First-principles data

With DFT (r2SCAN), we obtain for intermetallic Ag<sub>4</sub>ZnIn [P4/mmm, tetragonal] a R at λ = 450 nm of 64 %, a R at λ = 550 nm of 68 %, a R at λ = 633 nm of 77 % and a R at λ = 650 nm of 80 %.